Calculated properties

When KRbLaYTe4 (P2/m, No. 10) ((001) biaxial strain, ε = -0.8%) is calculated with SOGGA, the lowest optical phonon at the zone centre (negative if imaginary) is 43.94 cm⁻¹.

We ran PET-MAD-S 1.6+D3(BJ) (machine-learned potential) on LaHTeSe (Pm, No. 6) and found that its lowest optical phonon at the zone centre (negative if imaginary) is 46.06 cm⁻¹.